Simulation summary

Compound; Symmetry; Method; Spin splitting at the bottom of the conduction band with the HSE06 hybrid functional [meV]; Coefficient of the k-linear term in the conduction-band-edge spin splitting calculated with HSE06 [eV Å]; Rashba contribution to the spin texture at the conduction band edge (HSE06) [%]; Fraction of the CBM spin texture along a single axis (HSE06) [%]; Overall proportion of CBM spin polarization along one axis from HSE06 [%]; HSE06 VBM valley splitting [meV]
Rb-K-Au-Bi compound RbKAuBi; Ama2; HSE06 with spin-orbit coupling; 39; 0.89; 32; 97; 53; 0.000